Calculated properties

Formula  Symmetry  Case  Theory  Remark  Result
ReWCr10  No. 2  -  r2SCAN+rVV10  -  density of states within about 0.4 eV of the Fermi level 0.750 states/eV per atom
AgCu2MnSe4  No. 40  -  GGA-PBEsol  -  density of states within about 0.4 eV of the Fermi level 0.546 states/eV per atom; spin polarisation near the Fermi level 42.45 %; largest spin moment on one atom 2.662 μB; energy relative to the I-42m order 12.07 meV/atom
InBi4Se7  No. 164  (0001) plane strained biaxially by +2%, remaining dimensions unchanged  LDA  doubtful: the average over energy may be far from the value at the Fermi level itself, and can even change the other way  density of states within about 0.4 eV of the Fermi level 0.249 states/eV per atom
C20H16Br4InS8Se8  No. 2  at 1 GPa  HSE06+D3(BJ)  -  density of states within about 0.4 eV of the Fermi level 0.053 states/eV per atom